Computed values

When a complex of substitutional iron on the titanium site and one oxygen vacancy at a (100) 180° domain wall in tetragonal PbTiO₃ (SrTiO₃ epitaxial constraint on a and b, wall area per complex 65 Å², charge state +1, constituents at (0.5, 0.5, 0.5) and (0, 0.5, 0.5) in the nonpolar reference structure, wall forced to stay flat as it advances) is calculated with HSE06 on r2SCAN+rVV10 geometries (remark: not checked against measurements; uncorrected for its images' field, which can attract the wall; may not be converged with the cell's length), the ΔE‡ of the domain-wall step through the defect, easier direction is 0.131 eV, the domain-wall step barrier through the defect, harder direction is 0.432 eV, the overall barrier to wall passage through the defect, lower-barrier direction is 0.800 eV and the overall energy barrier for the domain wall to pass the defect, harder direction is 0.801 eV. We ran HSE06 on r2SCAN+rVV10 geometries on wurtzite AlN with Si replacing Al at the 180° domain wall on (101̄0) (zigzag-type IDB*, defect charge state +1, defect coverage of one per 93 Å² of wall, planar wall displacement) (remark: not checked against measurements; uncorrected for its images' field, which can attract the wall) and found that its ΔE‡ of the domain-wall step through the defect, easier direction is 3.577 eV, its domain-wall step barrier through the defect, harder direction is 3.711 eV, its overall barrier to wall passage through the defect, lower-barrier direction is 3.616 eV and its overall energy barrier for the domain wall to pass the defect, harder direction is 3.711 eV. We ran LDA on r2SCAN+rVV10 geometries on hafnium on the zirconium sublattice at the 90-degree head-to-tail (011) domain wall in Pca21-phase Hf₀.₅Zr₀.₅O₂ (a twin that exchanges b and c, by the operation (a,c,b), cations ordered in planes that alternate along a, charge 0, defect at (0.5, 0.5, 0) of the non-polar parent's cell, one defect per 75 Å² of wall, wall moving with oxygen staying in its cation tetrahedron) (remark: not checked against measurements) and found that its ΔE‡ of the domain-wall step through the defect, easier direction is 0.066 eV, its domain-wall step barrier through the defect, harder direction is 0.109 eV, its overall barrier to wall passage through the defect, lower-barrier direction is 0.119 eV, its overall energy barrier for the domain wall to pass the defect, harder direction is 0.122 eV and its domain-wall motion barrier without the defect, for the same wall area is 0.088 eV. When Sr in place of Al at the 180° domain wall on (11-20) in wurtzite AlN (the armchair inversion boundary, charge -1, one defect per 107 Å² of wall, wall moving held flat) is calculated with LDA on r2SCAN+rVV10 geometries (remark: not checked against measurements; uncorrected for its images' field, which can attract the wall), the ΔE‡ of the domain-wall step through the defect, easier direction is 1.822 eV, the domain-wall step barrier through the defect, harder direction is 1.822 eV, the overall barrier to wall passage through the defect, lower-barrier direction is 2.215 eV and the overall energy barrier for the domain wall to pass the defect, harder direction is 2.216 eV. When Sr in place of Hf at the 180° domain wall on (010) in polar orthorhombic (Pca21) Hf0.5Zr0.5O2 (with the tetragonal pattern reversed and the polar layers in register, which is locally Pbca, cations ordered in planes that alternate along c, charge -2, defect at (0, 0, 0) of the non-polar parent's cell, one defect per 53 Å² of wall, wall moving with oxygen crossing the cation plane) is calculated with r2SCAN+rVV10 (remark: not checked against measurements; uncorrected for its images' field, which can attract the wall), the ΔE‡ of the domain-wall step through the defect, easier direction is 0.763 eV, the domain-wall step barrier through the defect, harder direction is 0.854 eV, the overall barrier to wall passage through the defect, lower-barrier direction is 0.872 eV and the overall energy barrier for the domain wall to pass the defect, harder direction is 0.973 eV. When wurtzite AlN with C replacing N at the 180° domain wall on (213̄0) (IDB*-type boundary kinked every 2½ cells, advancing by displacement of its kinks, defect in the -1 charge state, 82 Å² of wall per defect) is calculated with HSE06 on r2SCAN+rVV10 geometries (remark: not checked against measurements; uncorrected for its images' field, which can attract the wall), the ΔE‡ of the domain-wall step through the defect, easier direction is 0.866 eV, the domain-wall step barrier through the defect, harder direction is 0.866 eV, the overall barrier to wall passage through the defect, lower-barrier direction is 1.087 eV and the overall energy barrier for the domain wall to pass the defect, harder direction is 1.098 eV. We ran PBEsol on r2SCAN+rVV10 geometries on Ta in place of Hf at the 180° domain wall on (010) in polar orthorhombic (Pca21) Hf0.5Zr0.5O2 (with the tetragonal pattern reversed and the polar layers in register, which is locally Pbca, cations ordered in planes that alternate along c, charge +1, defect at (0, 0, 0) of the non-polar parent's cell, one defect per 53 Å² of wall, wall moving with oxygen crossing the cation plane) (remark: not checked against measurements; uncorrected for its images' field, which can attract the wall) and found that its ΔE‡ of the domain-wall step through the defect, easier direction is 0.826 eV, its domain-wall step barrier through the defect, harder direction is 0.834 eV, its overall barrier to wall passage through the defect, lower-barrier direction is 0.861 eV and its overall energy barrier for the domain wall to pass the defect, harder direction is 0.862 eV. We ran r2SCAN+rVV10 on an interstitial proton bonded to nitrogen at a (213̄0)-oriented 180° domain wall of wurtzite AlN (IDB*-type boundary kinked every 2½ cells, advancing by displacement of its kinks, defect in the +1 charge state, 82 Å² of wall per defect) (remark: not checked against measurements; the defect partly reverses its neighbours; uncorrected for its images' field, which can attract the wall) and found that its ΔE‡ of the domain-wall step through the defect, easier direction is 0.775 eV, its domain-wall step barrier through the defect, harder direction is 0.777 eV, its overall barrier to wall passage through the defect, lower-barrier direction is 1.599 eV and its overall energy barrier for the domain wall to pass the defect, harder direction is 1.702 eV.